When CeGe₄KZn₄ (Cmmm) is calculated with DFT (PBE), the net magnetic moment is 0.00 μB/atom.